Calculated properties

We ran HSE03 on the (001) face of YIrGa (Pnma) (15.4 Å thick layer) and found that its workfunction is 2.90 eV. We ran WC on the (101) face of AuIn$_{8}$ (I4/mmm) (8.2 Å thick layer) and found that its workfunction is 3.97 eV. When the (100) face of Pt$_{2}$Cu$_{5}$Ge (Pbam) (10.5 Å thick layer) is calculated with HSE06, the workfunction is 4.64 eV. When a (101) thin film of Sr$_{2}$Sb$_{2}$Te (film thickness ~12 Å, plane indexed on the ordered lattice, As replacing the outermost Sb atoms) is calculated with PBEsol, the workfunction is 2.58 eV. We ran MS1 on a (11$\bar{2}$0) thin film of RuB (around 7 angstroms thick, outermost ruthenium swapped out for osmium) and found that its workfunction is 4.83 eV. When the (110) face of Zr$_{2}$Ru$_{3}$PdSi$_{3}$ (Amm2) (7.1 Å thick layer) is calculated with HSE12, the workfunction is 4.03 eV. We ran BEEF-vdW on a (101) thin film of ZrTiAg (~10 Å thick) and found that its workfunction is 3.97 eV. When the (10$\bar{1}$0) face of WRu$_{5}$ (P$\bar{6}$2m) (8.2 Å thick layer) is calculated with HSE12s, the workfunction is 4.33 eV. When the (11$\bar{2}$0) face of CoAuAgSn$_{2}$ (P3m1) (8.7 Å thick layer) is calculated with r²SCAN (remark: doubtful: the cells may differ in a second way, such as a distortion that only some of them made, so their differences needn't come from the stated change), the workfunction is 4.32 eV. We ran SG4 on the (11$\bar{2}$0) face of Ag$_{3}$Al (R$\bar{3}$m) (7.2 Å thick layer) and found that its workfunction is 4.21 eV. We ran HSE06 on the (001) face of Ba$_{4}$PdAu (C2/c) (12.7 Å thick layer) and found that its workfunction is 2.34 eV. We ran r²SCAN on the (001) face of Y$_{2}$GeAs (Cmcm) (7.9 Å thick layer) and found that its workfunction is 3.27 eV.